Simulation summary

Q: What does DFT-r2SCAN give for Y2AgPt5P2 (#107)?
A: The average volume per atom is 18 Å^3/atom.

Task: estimate the optB88-vdW result for HfNbP2 (#160).
Answer: ρλ perpendicular to the c-axis 14.36 10⁻¹⁶ Ω m² and c-axis resistivity–mean free path product 11.11 10⁻¹⁶ Ω m²

Q: What does MACE-MPA-0 (machine-learned potential) give for Y3HfZn4 (#123)?
A: The average volume per atom is 21 Å^3/atom.

Task: estimate the DFT-PBEsol result for La2PtAg3 (Pmm2).
Answer: D(E) averaged from about 0.4 eV below to about 0.4 eV above EF 0.670 states/eV per atom and highest Gamma-point phonon wavenumber of the calculated cell 172.5 1/cm

Task: estimate the r2SCAN+rVV10 result for Sc2MoO6 (#121).
Answer: computed minimum direct energy gap 3.822 eV

Q: What does DFT-PBEsol give for NbRh7 (Fm-3m) (remark: without LO-TO splitting)?
A: The maximum zone-center phonon frequency (no LO-TO splitting) is 252 1/cm.

Q: What does r2SCAN+D3(BJ) give for Li2Au2TiS4 (#121)?
A: The electron effective mass m* is 0.49 m_0.

Task: estimate the DFT-r2SCAN result for MgAs2 (#98) (+5.4% shear deformation between [110] and [001]) (remark: without LO-TO splitting).
Answer: maximum zone-center phonon frequency (no LO-TO splitting) 297 1/cm

Q: What does GAM give for YNi4Si (#65)?
A: The average volume per atom is 14 Å^3/atom.

Q: What does DFT-HSE06 give for CaPd2SiAs (#107)?
A: The computed band gap Eg is 0.0 eV.

Q: What does MVS give for Au3TaSe4 (#215)?
A: The directional harmonic mean hole mass ⟨1/mh*⟩⁻¹ is 0.527 m_0.

Task: estimate the HSE12 result for Sc4Rh4Te3S (#215) (remark: doubtful: it includes the strain energy of another functional's geometry).
Answer: energy of mixing ΔE_mix (reference states: ScRhTe and ScRhS, both in space group F-43m) 35.79 meV atom⁻¹